DFT results

When Ba₂Ag₅Zn₅ in Amm2 is calculated with DFT (r2SCAN), the interband ε2 (0.5 eV) is 108, the interband ε2 (0.75 eV) is 64, the interband ε2 (1 eV) is 47, the interband ε2 (1.25 eV) is 30, the interband ε2 (1.5 eV) is 24 and the interband ε2 (2 eV) is 14. We ran r2SCAN+rVV10 on C₁₃H₁₅Cl₂NO₃Ru in P1̄ and found that its energy of formation is -0.32 eV/atom. We ran DFT (r2SCAN) on ScMnPdPt in Pmmm and found that its plasma frequency is 4.32 eV, its rms Fermi velocity is 4.87 ×10⁵ m/s, its resistivity times mean free path is 14.1 ×10⁻¹⁶ Ω m², its lowest plasma frequency is 3.27 eV, its highest plasma frequency is 5.68 eV and its resistivity times mean free path along best axis is 9.30 ×10⁻¹⁶ Ω m². We ran DFT (r2SCAN) on Ta₁₄W in P4₂/mnm and found that its mean Bader basin volume (Ta) is 18.1 Å³ and its mean Bader basin volume (W) is 21.2 Å³. We ran r2SCAN shifted to the HSE06 gap+SOC on BiIn₂Se₄I in Pnma and found that its theoretical onset above band gap is 0.04 eV, its onset of direct absorption at 10 per μm is 2.29 eV, its direct absorption at 589 nm is 7.2 per μm and its efficiency of an ideal solar cell 0.5 μm thick by direct absorption is 25.8 %. When LaNi₆Ga₄ in P6̄m2 is calculated with DFT (r2SCAN), the permittivity at 633 nm (ε1) is -6.0 and the permittivity at 633 nm (ε2) is 19. We ran r2SCAN+rVV10 on K₃Ce₃GeSe₈ in R3̄m and found that its volume is 31.1 Å³/atom. We ran DFT (r2SCAN) on Ca₂NiAuN in P4/mmm and found that its permittivity at 633 nm (ε1) is 2.6 and its permittivity at 633 nm (ε2) is 12. When P₂S₃ in P2₁/c is calculated with r2SCAN+rVV10, the elastic constant (C44) is 10.6 GPa, the elastic constant (C55) is 30.7 GPa, the elastic constant (C66) is 3.4 GPa, the elastic constant (C15) is -1.0 GPa, the elastic constant (C25) is 1.8 GPa and the elastic constant (C35) is 0.7 GPa. We ran DFT (r2SCAN) on MnAu6Al in I4/mmm and found that its bulk modulus is 143 GPa. When Y₂Au₄InGa₃ in P4̄m2 is calculated with DFT (r2SCAN), the mean Bader charge (Y) is 1.81 e, the mean Bader charge (Au) is -1.21 e, the mean Bader charge (In) is 0.44 e and the mean Bader charge (Ga) is 0.26 e. We ran r2SCAN+rVV10 on Ag2CdSnBr6 in R3 and found that its mean Bader charge (Ag) is 0.53 e, its mean Bader charge (Cd) is 1.09 e, its mean Bader charge (Sn) is 1.21 e and its mean Bader charge (Br) is -0.56 e. We ran DFT (r2SCAN) on Co₃Si₄ in Pnma and found that its absorption of a small sphere in water (400 to 700 nm) is 11 μm²/μm³ and its absorption of a small sphere in water (700 to 1350 nm) is 3.5 μm²/μm³. We ran DFT (r2SCAN) on ZnAl₇ in Fm3̄m and found that its energy of formation is 0.02 eV/atom. When YbNiSi₂ in Cmcm is calculated with DFT (r2SCAN), the field gradient Vzz (Ni) is 0.65 ×10²¹ V/m², the field gradient's asymmetry (Ni) is 0.07, the quadrupole coupling size (Ni) is 2.56 MHz and the highest NQR line (Ni) is 1.28 MHz. We ran r2SCAN+rVV10 on AlHS in Pnnm and found that its nearest neighbours (Al–H) is 1.57 Å and its nearest neighbours (Al–S) is 2.29 Å.